Calculated properties

rev-vdW-DF2 run on tungsten cluster (n = 3) on a bare monoclinic-phase WO₃(001) substrate, best structure from the search, no reaction with the substrate (remark: the same calculation in r2SCAN+rVV10 missed its lab check; may include a change of the surface itself; an atom lies within the surface; rests on an intact structure that is metastable against reacting with the surface; a cluster reacted with the surface in this method; the flat form may be barely stable, or a saddle; the flat form isn't level) finished: energy per atom above the bulk-metal reference = 2.22 eV, binding energy per atom relative to free atoms (positive = bound) = 6.51 eV
r²SCAN+rVV10 run on a 2-atom Re cluster on hydroxylated monoclinic HfO2(-111), with 2.3 terminal OH and 2.3 bridging OH per nm², lowest form found, including any reaction with the surface (remark: this method missed its lab check; it reacts with the surface, and a lower structure may well be missing) finished: energy per atom above the bulk-metal reference = 4.18 eV, binding energy per atom relative to free atoms (positive = bound) = 3.78 eV
r²SCAN+rVV10 run on Pd_4/β-Si₃N₄(101̄0), NH₂ density 4.5 nm⁻², NH density 4.5 nm⁻², best structure from the search, no reaction with the substrate (remark: this method missed its lab check; this method wrongly makes the bulk metal magnetic) finished: energy per atom above the bulk-metal reference = 1.75 eV
DFT-PBEsol run on Al_4 adsorbed on C54-phase TiSi₂(001), clean surface, best structure from the search, no reaction with the substrate (remark: the same calculation in r2SCAN+rVV10 missed its lab check; the thin slab distorts; the surface is metastable, as it has a lower form) finished: energy per atom above the bulk-metal reference = -0.02 eV, binding energy per atom relative to free atoms (positive = bound) = 3.83 eV, binding energy relative to separate adsorbed clusters of 2 and 2 atoms (positive if bound) = 0.40 eV
r²SCAN+rVV10 run on a 5-atom Nb cluster on monolayer WS2, lowest form found, unreacted with the surface (remark: this method missed its lab check) finished: energy per atom above the bulk-metal reference = 2.53 eV, binding energy per atom relative to free atoms (positive = bound) = 4.23 eV, binding energy relative to separate adsorbed clusters of 3 and 2 atoms (positive if bound) = 3.73 eV
r²SCAN+rVV10 run on clean AlN(101̄0) surface with an adsorbed Co_2 cluster, best structure from the search, no reaction with the substrate (remark: this method missed its lab check; the reference is hcp Co, though this method puts fcc lower) finished: energy per atom above the bulk-metal reference = 1.66 eV